rVV10 predicts that C4Cl4S3 (space group P-1, #2) has an orientationally averaged effective hole mass (harmonic average) of 3.362 m0.